Task: estimate the LAK ΔSCF on r2SCAN geometries result for an O atom (neighbours Zn at 1.95 Å (which has 4 O), Ga at 1.96 Å (5 O), Zn at 2.05 Å (5 O), In at 2.13 Å (5 O); 2.54 Å from the defect) at interstitial H (charge -1; as H on metal; nearest metals Zn at 1.7 Å, In at 1.8 Å, Ga at 2.9 Å, Zn at 3.0 Å and In at 3.2 Å) in amorphous InGaZnO4 (remark: not checked against measurements; a learned potential made the glass; usually not the lowest form at this charge; includes a lasting rearrangement of the glass; without the cell's charged background, about 0.2 eV higher per unit of positive charge).
Answer: core-level O 1s binding-energy shift (relative to its element's mean in the defect-free film) -0.63 eV